Simulation summary

With DFT-r2SCAN, we obtain for a Br atom occupying a S lattice site (site 1 of 2) in AsS₂SeSn₄ [P2/m] (1 in 8) an average DOS within approximately ±0.4 eV of the Fermi level of 0.290 states/eV per atom.